Calculated properties

| Formula | Case | Functional | Remark | Result |
|---|---|---|---|---|
| free-standing (011) slab of polar orthorhombic (Pca21) Hf$_{0.5}$Zr$_{0.5}$O$_{2}$ with 10 cation layers | P$_{s}$ along c, interleaved Hf and Zr atomic layers, nothing adsorbed | r2SCAN+rVV10 | not checked against measurements; includes the effect of the field from its faces' net charge; it may have no barrier to the lower form; only metastable | slab energy in excess of the bulk crystal divided by the total area of both surfaces 2.218 J/m2; energy above the bulk monoclinic (P21/c) polymorph 557.5 meV per cation; excess energy over the most stable geometry identified for the same slab 110 meV per cation |
| free-standing (010) slab of monoclinic (P21/c) ZrO$_{2}$ with 4 cation layers | clean surface | PBEsol on r2SCAN+rVV10 geometries | not checked against measurements; the film left that phase as it relaxed, and what it became depends on the search | slab energy in excess of the bulk crystal divided by the total area of both surfaces 1.147 J/m2; energy above the bulk monoclinic (P21/c) polymorph 479.8 meV per cation; size of the vacuum-level shift from one face to the other 0.00 eV |
| isolated slab with 8 metal-atom layers built from bulk P42/nmc HfO$_{2}$ in the (112) orientation | indexed with a = 3.6 Å, b = 3.6 Å, c = 5.2 Å, 1 × (3 O → 2 N) per face per 36 Å² cell | PBEsol on r2SCAN+rVV10 geometries | not checked against measurements; the film left that phase as it relaxed, and what it became depends on the search | area-normalized excess energy ΔE/2A (average of both faces, relative to the crystal and free NH$_{3}$ and H$_{2}$O at 0 K) 3.173 J/m2; E$_{rel}$ w.r.t. bulk monoclinic P21/c, NH$_{3}$(g) and H$_{2}$O(g) at 0 K 1035.1 meV per cation; reaction energy ΔE of the bare slab with NH$_{3}$, giving off H$_{2}$O, per 3 O removed and 2 N incorporated (ΔE < 0 favourable) 3.336 eV; size of the vacuum-level shift from one face to the other 0.02 eV |